Calculated properties

trigonal ScGaAlN3 (space group P3m1) by GW (G0W0@LDA) => calculated minimum direct band gap 3.358 eV